First-principles data

| Formula | Symmetry | System | Method | Average outward movement of the atoms coordinating the defect site [Å] | Maximum host-atom displacement [Å] |
|---|---|---|---|---|---|
| SiO₂ (silicon dioxide) | C2, No. 5 | neutral oxygen vacancy defect (Vac_{O}) (site 1 of 5), 24-atom cell | DFT-PBEsol | -0.157 | 0.281 |
| Cs₂Rb | Fmmm, No. 69 | neutral rubidium vacancy defect (Vac_{Rb}), 27-atom cell | DFT-PBEsol | -0.029 | 0.155 |
| WTaS₄ | P-6m2, No. 187 | neutral tantalum vacancy defect (Vac_{Ta}), 24-atom cell | rev-vdW-DF2 | 0.030 | 0.073 |
| GaAl3As4 | P2/m | neutral Al vacancy (site 1 of 3), 32-atom cell | DFT-PBE | 0.002 | 0.176 |